First-principles data

According to DFT (r2SCAN), the nearest metal to an H on metal at an O vacancy holding one H (charge +1) in low-density amorphous InGaZnO$_{4}$ (4.75 g/cm³) (remark: such values missed their lab check; a learned potential made the glass; some sites include a lasting rearrangement of the glass) has a ⁷¹Ga QCC magnitude (C_Q), avg. of 12 sites where the metal is Ga of 16.6 MHz, a minimum magnitude of C_Q(⁷¹Ga) over 12 such Ga sites of 8.2 MHz, a ⁷¹Ga nuclear quadrupole coupling constant C_Q (largest absolute value, 12 sites with Ga in that position) of 22.1 MHz and a 1σ dispersion of the absolute quadrupole coupling constant C_Q of gallium-71 over 12 sites occupied by gallium of 4.2 MHz.